Computed values

According to DSH, ScHf2NbO8 (I-4) has a calculated widest gap near the Fermi level of 5.731 eV and a calculated gap between filled and empty levels of 5.731 eV.